DFT results

RPBE//rev-vdW-DF2 predicts that the reaction Ni(CH3N(CH3)CH2C(CH3)O)(dmap)* → Ni(dmap)* + CH3N(CH3)CH2C(CH3)O* on Ni/Si-terminated NiSi(111) (dmap: 1-dimethylamino-2-propoxide) (remark: this method puts whole depositions too far uphill) has a reaction energy (each species adsorbed separately) of -2.09 eV.